* monoclinic HfO2 (P21/c), F on O's site next to Ti on Hf's site, charge -1, spin 1, on the O site with 3 Hf at a mean 2.08 Å, about C1 symmetry, nucleus: Ti with 6 O at 2.13 to 2.34 Å and 1 F at 2.22 Å, part of the defect and with the most spin: HSE (remark: transition-metal guests' couplings missed their lab check; much of the isotropic part may be the PAW potential's error; the orbital term is left out, and may be large) ⁴⁷Ti Fermi contact term a_iso 42.5 MHz
* BN (#216), Ti_B defect, charge -1, spin 1, about Td symmetry, nucleus: Ti with 4 N at 1.89 Å, part of the defect and with the most spin: HSE (remark: transition-metal guests' couplings missed their lab check; much of the isotropic part may be the PAW potential's error; the orbital term is left out, and may be large) ⁴⁷Ti Fermi contact term a_iso 31.4 MHz
* w-AlN, nearest-neighbor Ti_Al–H_i pair, charge -1, spin 1/2, about Cs symmetry, nucleus: Ti with 1 H at 1.73 Å and 4 N at 1.99 to 2.13 Å, part of the defect and with the most spin: DD-PBE0 on HSE06 geometries (remark: transition-metal guests' couplings missed their lab check; much of the isotropic part may be the PAW potential's error; the orbital term is left out, and may be large) ⁴⁷Ti Fermi contact term a_iso 35.7 MHz
* rutile TiO2, Tc_Ti defect, charge -2, spin 3/2, about Cs symmetry, nucleus: Ti with 6 O at 2.00 to 2.03 Å, 3.58 Å from the atom with the most spin: DD-PBE0 on HSE06 geometries (remark: hardly checked against measurements for such a metal; this charge is never the stable one; much of the isotropic part may be the PAW potential's error; the orbital term is left out, and may be large) ⁴⁷Ti Fermi contact term a_iso 6.82 MHz